Computed values

formula	space group	case	theory	theoretical widest gap near the Fermi level [eV]	theoretical gap between filled and empty levels [eV]
AgCuZnSnTe4	I-4	indium replacing tin, on 1 of 4 sublattice sites	HSE06	0.457	0.000